[hybrid DFT (HSE06)] β-Ga2O3, Ga-site Be neighboring the Li interstitial, charge +1, spin 1/2, on the Ga site with 4 O at a mean 1.84 Å, about Cs symmetry, nucleus: Li with 4 O at 1.78 to 1.97 Å, 1 Be at 2.34 Å and 1 Ga at 2.36 Å, part of the defect, 1.97 Å from the atom with the most spin: smallest-magnitude principal value of the ⁷Li hyperfine tensor = 3.43 MHz, intermediate-magnitude principal value of the ⁷Li hyperfine tensor = -4.84 MHz, ⁷Li principal hyperfine coupling constant of largest magnitude = -5.44 MHz